Simulation summary

La3Ru2Ga3 (C2/m) / MS-PBEl (remark: doubtful: it includes the strain energy of another functional's geometry) / ΔH<sub>f</sub> -0.5 eV per atom